DFT results

| formula | space group | method | softest optical mode frequency at q = 0 (negative if unstable) [1/cm] |
|---|---|---|---|
| ordered Zr1.5Ti0.5CIn | #156 | PBEsol | 64.92 |